Sn on the Al site at the Σ3 (112)[11̄0] symmetric tilt grain boundary of CsCl-type NiAl, 4.98 solute atoms per nm² by LAK + Landauer transport (remark: the same calculation in r2SCAN missed its lab check on pure metals' clean boundaries; may not be converged) => solute-induced increase in specific grain boundary resistance 0.038 fΩ m², Sharvin-corrected specific resistance 0.344 fΩ m², electron reflection coefficient R (mean) 26.4 %, Landauer G/A 0.7689 ×10¹⁵ S/m²
interstitial O at the asymmetric 64° grain boundary (8 -9 1 12)/(3 2 -5 -18) in hcp Ru, site ranked 64 of 159 from the most stable by a learned potential, 0.8 solute atoms per nm² by PBEsol + Landauer transport (remark: the same calculation in r2SCAN missed its lab check on pure metals' clean boundaries) => solute-induced increase in specific grain boundary resistance -0.005 fΩ m², Sharvin-corrected specific resistance 0.687 fΩ m², mean electron reflection probability for incidence from the (8 9̄ 1 12) grain 53.2 %, mean electron reflection probability for incidence from the (3 2 5̄ 1̄8) grain 55.1 %, Landauer G/A 0.7878 ×10¹⁵ S/m²
Zn solute at the Cu Σ5(310)[001] STGB (fcc), substituting for Cu, 2.47 solute atoms per nm² by r²SCAN + Landauer transport (remark: this method missed its lab check on pure metals' clean boundaries; may not be converged) => solute-induced increase in specific grain boundary resistance -0.024 fΩ m², Sharvin-corrected specific resistance 0.128 fΩ m², electron reflection coefficient R (mean) 12.8 %, Landauer G/A 0.9978 ×10¹⁵ S/m²
N impurity at the bcc Mo Σ9 (114)[11̄0] symmetric tilt GB, interstitial, 2.37 solute atoms per nm² by PBEsol + Landauer transport (remark: the same calculation in r2SCAN missed its lab check on pure metals' clean boundaries) => solute-induced increase in specific grain boundary resistance 0.074 fΩ m², Sharvin-corrected specific resistance 0.915 fΩ m², electron reflection coefficient R (mean) 53.7 %, Landauer G/A 0.5865 ×10¹⁵ S/m²
Ti substituting for Si at the asymmetric 82° grain boundary (-1 3 -2)/(-1 0 1) in C54 TiSi2, lowest arrangement found, 4.97 antisite atoms per nm², with a the shortest axis and c the longest by PBEsol + Landauer transport (remark: the same calculation in r2SCAN missed its lab check on pure metals' clean boundaries; includes any change in the boundary's own structure; a lower structure may exist; without spin, though a magnetic state lies lower) => solute-induced increase in specific grain boundary resistance 0.26 fΩ m²
Ag at the Σ11 STGB (boundary plane (113), tilt axis [11̄0]) in fcc Ir, substituting for Ir, 2.72 solute atoms per nm² by r²SCAN + Landauer transport (remark: this method missed its lab check on pure metals' clean boundaries; may not be converged) => solute-induced increase in specific grain boundary resistance 0.203 fΩ m², Sharvin-corrected specific resistance 0.487 fΩ m², electron reflection coefficient R (mean) 49.8 %, Landauer G/A 1.022 ×10¹⁵ S/m²
Al-site Mo in the Σ5 (310)/[001] symmetric tilt GB of RuAl with the CsCl structure, 1.18 solute atoms per nm² by PBEsol + Landauer transport (remark: the same calculation in r2SCAN missed its lab check on pure metals' clean boundaries; the solute hardly binds there; the solute's site lies off the boundary plane; may not be converged) => solute-induced increase in specific grain boundary resistance 0.040 fΩ m², Sharvin-corrected specific resistance 2.29 fΩ m², electron reflection coefficient R (mean) 75.0 %, Landauer G/A 0.3279 ×10¹⁵ S/m²
twinned bicrystal of MnP-type NiSi with hydrogen in the interstices of its (110) twin boundary, 1.47 solute atoms per nm² by LAK + Landauer transport (remark: the same calculation in r2SCAN missed its lab check on pure metals' clean boundaries) => solute-induced increase in specific grain boundary resistance 0.010 fΩ m², Sharvin-corrected specific resistance 1.19 fΩ m², electron reflection coefficient R (mean) 41.7 %, Landauer G/A 0.3495 ×10¹⁵ S/m²
O solute at the fcc Rh Σ3 (112)[11̄0] STGB, interstitial, 1.41 solute atoms per nm² by r²SCAN + Landauer transport (remark: this method missed its lab check on pure metals' clean boundaries; the functionals differ widely on the added resistance; may not be converged) => solute-induced increase in specific grain boundary resistance 0 fΩ m², Sharvin-corrected specific resistance 0.367 fΩ m², electron reflection coefficient R (mean) 45.9 %, Landauer G/A 1.251 ×10¹⁵ S/m²
Ni solute at the bcc W Σ7 (321)[1̄11] STGB, substituting for W, 1.06 solute atoms per nm² by PBEsol + spin-orbit coupling + Landauer transport (remark: the same calculation in r2SCAN missed its lab check on pure metals' clean boundaries; may not be converged) => solute-induced increase in specific grain boundary resistance 0.11 fΩ m², Sharvin-corrected specific resistance 1.39 fΩ m², electron reflection coefficient R (mean) 51.9 %, Landauer G/A 0.3738 ×10¹⁵ S/m²
Si at the Σ3 (112)[1-10] symmetric tilt grain boundary in fcc Al, substituting for Al, 5.12 solute atoms per nm² by PBEsol + Landauer transport (remark: the same calculation in r2SCAN missed its lab check on pure metals' clean boundaries; the solute changed the boundary's structure; may not be converged) => solute-induced increase in specific grain boundary resistance -0.005 fΩ m², Sharvin-corrected specific resistance 0.291 fΩ m², electron reflection coefficient R (mean) 30.3 %, Landauer G/A 1.041 ×10¹⁵ S/m²
substitutional Al on the Mo site at the (112)[11̄0] symmetric tilt grain boundary of C11b MoSi₂, 2.44 solute atoms per nm² by PBEsol + Landauer transport (remark: the same calculation in r2SCAN missed its lab check on pure metals' clean boundaries; may not be converged; sensitive to the cell, as the crystal has few channels) => solute-induced increase in specific grain boundary resistance 2.6 fΩ m², Sharvin-corrected specific resistance 16.3 fΩ m², electron reflection coefficient R (mean) 70.2 %, Landauer G/A 0.04305 ×10¹⁵ S/m²
Rh replacing Al at an asymmetric grain boundary of CsCl-type RhAl (Σ = 75, boundary planes (3 4̄ 0) and (2 1̄1 10), misorientation angle 52.2°), lowest arrangement found, 6.01 antisite atoms per nm² by r²SCAN + Landauer transport (remark: this method missed its lab check on pure metals' clean boundaries; includes any change in the boundary's own structure; a lower structure may exist) => solute-induced increase in specific grain boundary resistance -0.99 fΩ m²